Computed values

We ran r2SCAN on CoRh6Ga5 [Immm] and found that its N(E_F) is 0.18 per eV per atom.
When BiMgO3 [Pnma] is calculated with r2SCAN, the R(450 nm) is 22 %, the R(550 nm) is 23 %, the R(633 nm) is 21 % and the R(650 nm) is 20 %.
We ran r2SCAN on hexagonal Nb3S6Sr [P6_3/mcm, No. 193] and found that its electric field gradient V_zz at Sr is -7.45 ×10²¹ V/m², its electric field gradient asymmetry η at the strontium nucleus is 0.00, its magnitude of e²qQ/h at the Sr site is 54.9 MHz, its highest pure quadrupole resonance frequency of strontium is 9.16 MHz, its electric field gradient V_zz at S is -2.43 ×10²¹ V/m² and its electric field gradient asymmetry η at the sulfur nucleus is 0.24.
When Tl2Y2UTe6 [C2/m] is calculated with r2SCAN+rVV10, the effective hole mass parallel to b is 1.3 m_0, the hole effective mass along [100] is 1.6 m_0 and the hole effective mass m_h* normal to the (001) plane is 3.5 m_0.
We ran r2SCAN on SrNbO2N [I4/mcm] and found that its electron effective mass m_n* (density of states) is 1.1 m_0, its N_C (300 K) is 3.1e+19 per cm³, its energy separation to the next conduction band is 0.08 eV, its hole effective mass is 0.39 m_0, its hole DOS effective mass is 0.86 m_0 and its N_V (300 K) is 2e+19 per cm³.
When orthorhombic Ag3Ba4Ga [Pmm2, No. 25] is calculated with r2SCAN, the wavelength of the dip in reflectivity is 440 nm and the minimum reflectance of the dip is 36 %.
When orthorhombic Al3Pd [Pnma, No. 62] is calculated with r2SCAN, the ΔH_f is -0.48 eV per atom.
We ran r2SCAN on tetragonal Rh2Ta [I4_1/amd, No. 141] and found that its ΔH_f is -0.63 eV per atom.